DFT results

crystal & symmetry & case & functional & remark & result \\
\hline
Y$_2$FeAlO$_6$ & Fm$\bar{3}$m, #225 & 20 GPa & PBE+U & - & maximum local spin moment 4.329 μB \\
CuSn$_3$ & P6$_3$/mmc, #194 & - & DFT (r2SCAN) & doubtful: it includes the strain energy of another functional's geometry & E$_f$ 0.3 eV per atom \\
Mg3ZnO4 & P2/m & - & DFT (PBE) & - & V/N 10 Å3/atom \\
Li2SnF6 & P-31m & -0.5% uniaxial strain along [11-20] & DFT (r2SCAN) & without LO-TO splitting & ω$_{max}$(Γ) 573 1/cm \\
Mg$_2$CdAsP & Pmm2, #25 & uniaxial [010] strain of -3.6% & PET-OMAD-S (machine-learned potential) & - & V/N 20 Å3/atom \\
NaKNiF4 & I4mm & - & PBE+U & - & magnetic moment 0.3 Bohr magnetons per atom \\
B1 zinc monoxide & - & biaxially strained by -2% in the (110) plane & DFT (PBEsol) & - & energy relative to the unstrained structure 8.146 meV atom⁻¹; average in-plane stress (tensile positive) -6.075 GPa \\
CsAgO & I4/mmm, #139 & initially I4/mmm & HSE06@PBE & - & computed bandgap energy 2.9 eV \\
R8 Si & R-3 & +1% uniaxial strain along [0001], other dimensions held & DFT (r2SCAN) & - & frequency of the lowest Γ-point optical mode (negative values denote imaginary frequencies) 152.8 1/cm \\
beta-cupric selenide & - & - & vdW-DF-C09 & - & D(E) averaged from about 0.4 eV below to about 0.4 eV above E$_F$ 0.392 states/eV per atom \\
CaFe$_4$O$_8$ & R$\bar{3}$m, #166 & - & optB86b-vdW & - & D(E) averaged from about 0.4 eV below to about 0.4 eV above E$_F$ 0.684 states/eV per atom; spin polarisation of the electronic states near the Fermi level -98.97 %; maximum local spin moment 1.435 μB \\
Zn$_3$S$_2$Se & P3m1, #156 & biaxially strained by -4.5% in the (0001) plane & DFT (PBEsol) & - & lattice parameter along the a axis 3.675 angstrom; c lattice constant 19.48 angstrom; volumetric mass density 4.944 g/cm³; average nearest-neighbor distance ⟨d$_{NN}$⟩ 2.299 angstrom; minimum first-shell distance around S 2.285 angstrom; longest S bond length in the first coordination shell 2.302 angstrom \\
ZrSe$_2$ (zirconium(IV) selenide) & - & sheet, uniaxial strain ε$_{xx}$ = +1.2%, x ∥ shortest lattice vector & GFN1-xTB (tight binding) & - & energy relative to the unstrained structure 0.839 meV atom⁻¹; uniaxial membrane stress (negative in compression) 0.519 N/m \\
Ge2STe & P4/mmm & at 3 GPa & DFT (PBE) & - & lattice parameter along the a axis 4.000 angstrom; c lattice constant 5.661 angstrom; volumetric mass density 5.590 g/cm³; average nearest-neighbor distance ⟨d$_{NN}$⟩ 2.828 angstrom; minimum first-shell distance around Te 2.828 angstrom; longest Te bond length in the first coordination shell 2.830 angstrom \\
ordered Mg$_{0.5}$Zn$_{0.5}$O & Fd$\bar{3}$m, #227 & - & LDA (VWN) & doubtful: it includes the strain energy of another functional's geometry & energy relative to the R$\bar{3}$m ordering 0.360 meV atom⁻¹ \\
ScGe2SbTe5 & P3m1 & - & rev-vdW-DF2 & - & m$_e$* 0.26 m0 \\